an isolated slab with 2 metal-atom layers built from bulk ferroelectric Pca21 Hf0.5Zr0.5O2 in the (111) orientation (polar axis [001], Hf planes alternating with Zr planes, adsorbed F⁻ (positive face) and F on O sites (negative face), each at a coverage of 1 per 45 Å²) was studied in HSE06 on r2SCAN+rVV10 geometries (remark: not checked against measurements), where its surface energy σ (mean of both faces, relative to the crystal and free HF and H2O at 0 K) equals 0.73 J/m², its E_rel w.r.t. bulk monoclinic P21/c, HF(g) and H2O(g) at 0 K equals 580.6 meV per cation, its parent-crystal ΔE vs. bulk monoclinic (P21/c) equals 66.5 meV per cation, its per-pair energy of placing charges on the bare film's surfaces by reaction with HF and elimination of H2O (negative means energetically favourable) equals -2.605 eV, its vacuum level offset ΔE_vac (positive polar face minus negative polar face) equals 0.58 eV and its shift in bulk-based ionization potential from the bare-slab value (averaged over both surfaces) equals 0.31 eV. Within LDA on r2SCAN+rVV10 geometries, a free-standing (-111) slab of monoclinic (P21/c) HfO2 with 5 cation layers (-1.5% equibiaxial strain, adsorbate-free) (remark: not checked against measurements) is found to have a surface energy σ (mean of both faces, relative to the equally strained crystal) of 1.34 J/m², an energy relative to the unstrained bulk monoclinic (P21/c) phase of 354.9 meV per cation, a relative energy of the identically strained bulk counterpart (unstrained monoclinic P21/c bulk taken as zero) of 0.3 meV per cation and a magnitude of the vacuum-level step across the film of 0.00 eV. the cubic AlPd(210) surface (P213) (outer planes as cut: AlPd/AlPd/Pd/Al at depths of 0.0/1.5/1.7/1.8 Å) was studied in r2SCAN+rVV10//rev-vdW-DF2 (remark: not checked against measurements), where its surface energy σ equals 2.30 J/m². a free-standing (110)-cut membrane of rutile-structured SnO2 (P42/mnm) comprising 4 cationic layers (+2% equibiaxial strain, adsorbate-free) was studied in r2SCAN+rVV10 (remark: not checked against measurements), where its surface energy σ (mean of both faces, relative to the equally strained crystal) equals 1.50 J/m², its energy relative to the bulk rutile (P42/mnm) phase without strain equals 569.5 meV per cation, its energy of the equally strained crystal that it was cut from relative to the bulk rutile (P42/mnm) phase without strain equals 46.6 meV per cation and its magnitude of the vacuum-level step across the film equals 0.00 eV. Within RPBE//rev-vdW-DF2, the orthorhombic IrSi(001) surface (Pnma) (outer planes as cut: Ir/Ir/Si/Si at depths of 0.0/0.6/1.4/2.3 Å, axes: 5.6 × 3.3 × 6.3 Å) (remark: not checked against measurements) is found to have a surface energy σ (at mid-range chemical potentials) of 2.44 J/m². a freestanding MgO thin film with (210) surfaces and 5 cation layers derived from the Fm-3m rocksalt structure (nothing adsorbed on either face) was studied in r2SCAN on r2SCAN+rVV10 geometries (remark: not checked against measurements), where its surface energy σ (mean of both faces) equals 1.97 J/m², its energy relative to the bulk rock salt (Fm-3m) phase equals 964.4 meV per cation and its magnitude of the vacuum-level step across the film equals 0.00 eV. Within rev-vdW-DF2, the hexagonal Si2V(10-10) surface (P6222) (outer planes as cut: Si2/V/Si2/Si at depths of 0.0/0.6/1.3/1.9 Å) (remark: not checked against measurements) is found to have a surface energy σ (at mid-range chemical potentials) of 2.42 J/m², a surface energy σ (Si-poor limit) of 2.50 J/m² and a surface energy σ (Si-rich limit) of 2.33 J/m². Within rev-vdW-DF2, the hexagonal Si3Ti5(10-10) surface (P63/mcm) (outer planes as cut: Si2/Si2/Ti2/Ti2 at depths of 0.0/1.4/1.8/2.3 Å) (remark: not checked against measurements) is found to have a surface energy σ (at mid-range chemical potentials) of 3.67 J/m², a surface energy σ (Si-poor limit) of 4.13 J/m² and a surface energy σ (Si-rich limit) of 3.22 J/m².